{"formula": "TaSe2", "sg": "P-6m2", "case": "Ga substituting for Ta (site 1 of 3), 6.25% Ga", "xc": "optB88-vdW", "density of states within about 0.4 eV of the Fermi level [states/eV per atom]": 0.629}
{"formula": "tetragonal SnAgY₂", "sg": "P4/mmm", "xc": "optB88-vdW", "elastic constant C33 [GPa]": 79.44, "elastic constant C44 [GPa]": 34.29, "Poisson's ratio (Hill average)": 0.334}
{"formula": "SrTeO3", "sg": "P21/c", "case": "Ga substituting for Te, 1 in 8", "xc": "hybrid DFT (HSE06)", "computed widest gap near the Fermi level [eV]": 2.874, "computed gap between filled and empty levels [eV]": 1.846, "net spin moment of the cell [μB]": 1, "largest spin moment on one atom [μB]": 0.236}
{"formula": "full-Heusler SnRu₂Zr", "case": "In dopant on a Sn site, sublattice concentration 1/8", "xc": "DFT-PBEsol", "substitution energy [eV]": 0.63}